First-principles data

Formula, Symmetry, Case, Method, Calculated band gap [eV]
Sn₃HfSSe₇, #8, -, HSE, 0.6
Mg8SeTe7, Fmm2, -0.75% biaxial strain in the (100) plane, DD-RSH-CAM, 3.6